Calculated properties

* GaS3Sc4 (I4/mmm): DFT-r2SCAN Re εr at 633 nm wavelength 0.15, absorptive part ε2 of the complex permittivity for 633 nm light 13